DFT results

crystal & space group & theory & result \\
\hline
C4Sc8Zn & No. 12 & DFT-r2SCAN & zinc electric field gradient (V_zz) 3.85 ×10²¹ V/m²; electric field gradient asymmetry η at the zinc nucleus 0.44; absolute value of the nuclear quadrupole coupling constant of zinc 11.4 MHz; Zn NQR frequency ν_NQR (highest line) 3.29 MHz \\
Ba3Ag2Zn4 & C2/m & DFT-r2SCAN & interband ε_2 at 3 eV 3.6; interband ε_2 at 5 eV 3.6 \\
Sr2OsH6 & Fm-3m & DFT-r2SCAN & electron density-of-states effective mass 1.7 m₀; N_c at 300 K 5.4e+19 cm⁻³; energy difference between the first and second conduction bands 1.01 eV; m_h 16 m₀; valence-band density-of-states effective mass 30 m₀; N_V (300 K) 4.1e+21 cm⁻³ \\
Br8In5Mn & No. 160 & r²SCAN+U+rVV10 & magnetic moment per atom 0.29 Bohr magnetons per atom \\